When orthorhombic SnPdCs (Pnma) is calculated with G₀W₀@r2SCAN, the excited-electron lifetime at 2 eV from one-shot GW is 8.0 fs, the mean free path for inelastic scattering of 2 eV electrons at the G0W0 level is 2.5 nm, the mean free path for inelastic scattering of 5 eV electrons at the G0W0 level is 0.9 nm, the τh at 2 eV (G₀W₀) is 7.0 fs and the G0W0 hole inelastic mean free path at 2 eV is 1.5 nm.
We ran G₀W₀@r2SCAN on orthorhombic BaLi₂Si (Pmmn) and found that its excited-electron lifetime at 2 eV from one-shot GW is 6.4 fs, its mean free path for inelastic scattering of 2 eV electrons at the G0W0 level is 2.8 nm, its mean free path for inelastic scattering of 5 eV electrons at the G0W0 level is 0.6 nm, its τh at 2 eV (G₀W₀) is 3.5 fs and its G0W0 hole inelastic mean free path at 2 eV is 1.1 nm.
When tetragonal Co₂BaN₂ (I4/mcm) is calculated with G₀W₀@r2SCAN, the excited-electron lifetime at 2 eV from one-shot GW is 5.6 fs, the mean free path for inelastic scattering of 2 eV electrons at the G0W0 level is 1.9 nm, the mean free path for inelastic scattering of 5 eV electrons at the G0W0 level is 0.9 nm, the τh at 2 eV (G₀W₀) is 4.5 fs and the G0W0 hole inelastic mean free path at 2 eV is 0.6 nm.
We ran G₀W₀@r2SCAN on Sc5SbS4 (Immm) and found that its excited-electron lifetime at 2 eV from one-shot GW is 2.3 fs, its mean free path for inelastic scattering of 2 eV electrons at the G0W0 level is 0.42 nm, its mean free path for inelastic scattering of 5 eV electrons at the G0W0 level is 0.4 nm, its τh at 2 eV (G₀W₀) is 7.5 fs and its G0W0 hole inelastic mean free path at 2 eV is 3.2 nm.
When Cu2HfIn (Fm-3m) is calculated with G₀W₀@r2SCAN, the excited-electron lifetime at 2 eV from one-shot GW is 7.4 fs, the mean free path for inelastic scattering of 2 eV electrons at the G0W0 level is 3.2 nm, the mean free path for inelastic scattering of 5 eV electrons at the G0W0 level is 1.05 nm, the τh at 2 eV (G₀W₀) is 13.8 fs and the G0W0 hole inelastic mean free path at 2 eV is 8.4 nm.
When ZrNb2W (Fm-3m) is calculated with G₀W₀@r2SCAN, the excited-electron lifetime at 2 eV from one-shot GW is 6.85 fs, the mean free path for inelastic scattering of 2 eV electrons at the G0W0 level is 3.9 nm, the mean free path for inelastic scattering of 5 eV electrons at the G0W0 level is 0.7 nm, the τh at 2 eV (G₀W₀) is 3.4 fs and the G0W0 hole inelastic mean free path at 2 eV is 1.3 nm.
We ran G₀W₀@r2SCAN on Sc2ZrN3 (Immm) and found that its excited-electron lifetime at 2 eV from one-shot GW is 7.0 fs, its mean free path for inelastic scattering of 2 eV electrons at the G0W0 level is 5.1 nm, its mean free path for inelastic scattering of 5 eV electrons at the G0W0 level is 1.0 nm, its τh at 2 eV (G₀W₀) is 19.0 fs and its G0W0 hole inelastic mean free path at 2 eV is 9.2 nm.
We ran G₀W₀@r2SCAN on CaIn4 (C2/m) and found that its excited-electron lifetime at 2 eV from one-shot GW is 10.5 fs, its mean free path for inelastic scattering of 2 eV electrons at the G0W0 level is 5.3 nm, its mean free path for inelastic scattering of 5 eV electrons at the G0W0 level is 0.8 nm, its τh at 2 eV (G₀W₀) is 9.7 fs and its G0W0 hole inelastic mean free path at 2 eV is 5.6 nm.
We ran G₀W₀@r2SCAN on tetragonal Ag₂SrLi₂ (I4/mmm) and found that its excited-electron lifetime at 2 eV from one-shot GW is 3.2 fs, its mean free path for inelastic scattering of 2 eV electrons at the G0W0 level is 2.1 nm, its mean free path for inelastic scattering of 5 eV electrons at the G0W0 level is 0.54 nm, its τh at 2 eV (G₀W₀) is 4.1 fs and its G0W0 hole inelastic mean free path at 2 eV is 2.4 nm.
We ran G₀W₀@r2SCAN on hexagonal Ga₂InNi₃ (P6/mmm) and found that its excited-electron lifetime at 2 eV from one-shot GW is 9.1 fs, its mean free path for inelastic scattering of 2 eV electrons at the G0W0 level is 7.6 nm, its mean free path for inelastic scattering of 5 eV electrons at the G0W0 level is 2.2 nm, its τh at 2 eV (G₀W₀) is 4.3 fs and its G0W0 hole inelastic mean free path at 2 eV is 0.7 nm.
When orthorhombic Co₃TaSc₂ (Cmmm) (start: r²SCAN) is calculated with G₀W₀@r2SCAN, the excited-electron lifetime at 2 eV from one-shot GW is 5.8 fs, the mean free path for inelastic scattering of 2 eV electrons at the G0W0 level is 1.5 nm, the τh at 2 eV (G₀W₀) is 3.2 fs, the G0W0 hole inelastic mean free path at 2 eV is 0.4 nm and the mean free path for inelastic scattering of 5 eV electrons at the G0W0 level is 0.5 nm.
When orthorhombic AlHf₃N (Cmcm) (start: r²SCAN) is calculated with G₀W₀@r2SCAN, the excited-electron lifetime at 2 eV from one-shot GW is 6.7 fs, the mean free path for inelastic scattering of 2 eV electrons at the G0W0 level is 2.4 nm, the τh at 2 eV (G₀W₀) is 4.4 fs, the G0W0 hole inelastic mean free path at 2 eV is 1.1 nm and the mean free path for inelastic scattering of 5 eV electrons at the G0W0 level is 0.6 nm.